Computed values

1. Cs2HgSnTe4 (space group I-42m), (100) surface, 4.5 Å film: HSE06 calculated band gap 2.2 eV
2. LaSeCl (space group Pnma, No. 62): HISS calculated band gap 2.4 eV
3. MgCd$_{2}$S$_{3}$ (space group P-3m1, No. 164), (10-10) face, 9.8 Å film: PBEsol calculated band gap 0.6 eV
4. TiPd$_{2}$In (space group P6$_{3}$/mmc, No. 194), (10-10) face, 7.6 Å film: optPBE-vdW calculated band gap 0.0 eV
5. CuAsO$_{2}$ (space group P-1, No. 2), two-dimensional (2D) nanosheet, 2 layers: HSE06+D3(BJ) calculated band gap 2.7 eV
6. Y$_{6}$BS$_{5}$ (space group C2/m, No. 12), (1 0 0) face, 9.4 Å film: HSE06 calculated band gap 0.0 eV
7. Cu$_{8}$Sn (space group I4/mmm, No. 139), (0 0 1) face, 3.7 Å film: HISS calculated band gap 0.0 eV
8. Y$_{3}$PtZn$_{2}$ (space group P-3m1, No. 164): HSE06 calculated band gap 0.0 eV
9. Sc$_{3}$NiAl$_{5}$ (space group P-62m, No. 189): PBEsol calculated band gap 0.0 eV
10. Ba$_{2}$Au$_{6}$AgZn (space group C2/m, No. 12): HSE12s calculated band gap 0.0 eV
11. Sc$_{3}$Ir$_{2}$In$_{3}$ (space group P-62m, No. 189), (10-10) face, 19.2 Å film: r2SCAN calculated band gap 0.0 eV
12. MoNi$_{2}$Zn, (110)-oriented film, about 7 Å thick: HSE06 calculated band gap 0.0 eV
13. Cu$_{2}$ZnSiS$_{3}$Te (space group Cm, No. 8): PBEsol calculated band gap 0.8 eV
14. CuAuSn (space group F-43m, No. 216), (1 1 0) face, 8.6 Å film: HSE06 calculated band gap 0.0 eV
15. ZrPdAg (space group P6$_{3}$/mmc, No. 194): HSE12s calculated band gap 0.0 eV
16. ordered MgSe$_{0.25}$Te$_{0.75}$ (space group R3m, No. 160), (11-20) face, 8.9 Å film: PBEsol calculated band gap 2.5 eV